Calculated properties

Task: estimate the DFT-r2SCAN result for Mg segregated at the Σ9 (221)[1-10] symmetric tilt grain boundary in fcc Cu (areal solute density 1/0.77 nm⁻²) (remark: not checked against measurements).
Answer: surface segregation energy from a substitutional site in bulk Cu, solute left at its as-cleaved site (negative if bound) -0.56 eV

Task: estimate the DFT-r2SCAN result for Sn segregant at the Ta-terminated Cu(111)/WC-type TaN(0001) coincidence interface (solute coverage 1 atom per 0.66 nm², 4:3 coincidence cell, 30° rotation, TaN strained -0.6% and -0.6%) (remark: not checked against measurements; an idealized interface, with no sites tried inside the TaN; the host has moments that may be an artifact; the conductor would break within itself first).
Answer: ΔE_seg^s, bulk Cu substitutional site → TaN fracture surface (negative if segregation is favored) -1.60 eV